## AlSb in F-43m, recoiling Al atom, bonded to 4 Sb, 144-atom cell at 0 K, kicked along [-1 -0.72 0.65], 11° from pointing at a bonded neighbour, on a line that passes 0.5 Å from the Sb atom 2.6 Å ahead
r²SCAN molecular dynamics results
peak displacement of the struck atom (6.91 eV recoil): 1.50 Å
peak displacement of the struck atom (8.29 eV recoil): 1.66 Å
peak displacement of the struck atom (9.95 eV recoil): 1.77 Å
peak displacement of the struck atom (11.9 eV recoil): 2.18 Å
peak displacement of the struck atom (14.3 eV recoil): 2.93 Å
peak displacement of the struck atom (17.2 eV recoil): 3.76 Å

## tungsten(IV) selenide, Se PKA, 2H polytype, bonded to 3 W, 150-atom cell at 0 K, at r2SCAN+rVV10's lattice, kicked about 3° off the line of one of its bonds, towards that neighbour, 3° from pointing at a bonded neighbour, 46° from the c axis, on a line that passes 0.1 Å from the W atom 2.5 Å ahead
r²SCAN molecular dynamics results
peak displacement of the struck atom (6.91 eV recoil): 0.70 Å
peak displacement of the struck atom (11.9 eV recoil): 1.12 Å
peak displacement of the struck atom (17.2 eV recoil): 1.44 Å
peak displacement of the struck atom (20.6 eV recoil): 1.64 Å
peak displacement of the struck atom (24.8 eV recoil): 1.88 Å
peak displacement of the struck atom (29.7 eV recoil): 2.18 Å